Simulation summary

| formula | case | functional | remark | result |
|---|---|---|---|---|
| (2×1)-reconstructed Si(100) surface with each dimer atom capped by a single F | etch step (*Si)2(*SiF)SiF + HCl(g) → (*Si)2SiClF + *SiHF (HCl breaking the Si-Si dimer bond), 1.18 nm² slab model | transition-state theory on RPBE//r2SCAN+rVV10 | r2SCAN+rVV10 missed its lab check on barriers | log10 of the rate of crossing the barrier in s⁻¹ (from the gas at 1 Torr, per free site, 25 °C) -25.6; log10 of the rate of crossing the barrier in s⁻¹ (from the gas at 1 Torr, per free site, 250 °C) -13.4; log10 of the rate of crossing the barrier in s⁻¹ (from the gas at 1 Torr, per free site, 600 °C) -6.8 |
| α-cristobalite SiO2(101) with 4.9 single silanols per nm² | reaction O-WF5* + H → O-WF4* + HF (ligand's removal by a hydrogen atom; following O-H* + WF6 → O-WF5* + HF; the grafted W is bonded to one O of the surface), 1.63 nm² cell | transition-state theory on r2SCAN+rVV10 | not checked against measurements | log10 of the rate of crossing the barrier in s⁻¹ (from the gas at 1 Torr, per free site, 100 °C) 0.9; log10 of the rate of crossing the barrier in s⁻¹ (from the gas at 1 Torr, per free site, 200 °C) 1.9; log10 of the rate of crossing the barrier in s⁻¹ (from the gas at 1 Torr, per free site, 300 °C) 2.6; log10 of the rate of crossing the barrier in s⁻¹ (from the gas at 1 Torr, per free site, 400 °C) 3.0 |
| Si0.5Ge0.5(100) (2×1) reconstruction with one Cl on each atom of the dimers | etch step Cl2(g) → Cl (held as an anion, near the surface but with no covalent bond to it) + Cl (on the site's own Si and its neighbour Ge), with the surface's Si-Ge (the named bond) parted (the first reaction of Cl2 near the Si-Ge dimer bond of (*Ge)(*GeCl)(*Si)SiCl), A = 1.22 nm² per surface cell | transition-state theory on r2SCAN+rVV10 | this method missed its lab check on barriers; another bond may react more easily; one random arrangement of the alloy | log10 of the rate of crossing the barrier in s⁻¹ (from the gas at 1 Torr, per free site, 25 °C) -3.8; log10 of the rate of crossing the barrier in s⁻¹ (from the gas at 1 Torr, per free site, 250 °C) -1.1; log10 of the rate of crossing the barrier in s⁻¹ (from the gas at 1 Torr, per free site, 600 °C) 0.5; log10 of the rate constant of crossing the barrier in s⁻¹ (from the adsorbed state, 25 °C) 3.0; log10 of the rate constant of crossing the barrier in s⁻¹ (from the adsorbed state, 250 °C) 6.8 |
| β-Si3N4(0001) surface with 6.0 NH2/nm² and 6.0 NH/nm² | reaction N-SiH2(NEt2)* + NH3 → N-SiH2(NH2)* + HNEt2 (co-reactant's ligand exchange; following N-H* + SiH2(NEt2)2 → N-SiH2(NEt2)* + HNEt2; the grafted Si is bonded to one NH of the surface), lateral cell area of 1.50 nm² | transition-state theory on RPBE//r2SCAN+rVV10 | r2SCAN+rVV10 missed its lab check on barriers | log10 of the rate of crossing the barrier in s⁻¹ (from the gas at 1 Torr, per free site, 100 °C) -16.3; log10 of the rate of crossing the barrier in s⁻¹ (from the gas at 1 Torr, per free site, 200 °C) -12.5; log10 of the rate of crossing the barrier in s⁻¹ (from the gas at 1 Torr, per free site, 300 °C) -10.0; log10 of the rate of crossing the barrier in s⁻¹ (from the gas at 1 Torr, per free site, 400 °C) -8.3 |